Calculated properties

[r2SCAN+rVV10] Ir₃RuO₈ [Immm]: volume per atom = 10.5 Å^3/atom
[HSE06+BSE] AlSCl [R3m], ε = +1.6% along [11-20], all other strain components zero: median optical transition energy = 7.688 eV
[SCAN+rVV10] wurtzite InAs [P6₃mc], biaxially strained by +0.8% in the (10-10) plane: elastic strain energy = 0.716 meV per atom, avg. in-plane stress (+ = tension) = 0.794 GPa
[HSE] Y₂ScAlN₄ [Pmm2]: calculated energy band gap = 1.31 eV
[GGA-PBEsol] MnSn₆ [Cmcm]: volume per atom = 24.1 Å^3/atom
[r²SCAN] Sr₂ZnPBi [Cmc2₁], at 4 gigapascals: strong-absorption edge at α = 10 × 10⁴ cm⁻¹ = 1.824 eV, reflectance at 589 nm = 37.83 %, optical constant n at 589 nm = 4.021, absorption index k at 589 nm = 0.815, optical constant n at 193 nm = 1.305, absorption index k at 193 nm = 1.840
[r²SCAN] Mn₄Fe₃Ni [P-4m2]: density of electronic states g(E) within roughly 0.2 eV on either side of the Fermi level = 1.133 states/eV per atom, near-EF spin polarization = 6.93 %, largest on-site spin moment = 2.965 μ_B
[rVV10] Zr₃Rh₂Ga₄ [P-6], at 8 gigapascals: calculated energy band gap = 0.00 eV
[LDA] C₆H₅N₃OS [P2₁], at 6 gigapascals: hole conductivity effective mass (directional harmonic mean) = 3.472 m_e
[r²SCAN] La₃Pd₂O₇ [I4/mmm]: volume per atom = 13.8 Å^3/atom
[LDA] Sr₂MgSn₃ [Cm]: density of electronic states g(E) within roughly 0.2 eV on either side of the Fermi level = 0.289 states/eV per atom
[GGA-PBEsol] K2AgAuTe2 [P-6m2]: volume per atom = 30.8 Å^3/atom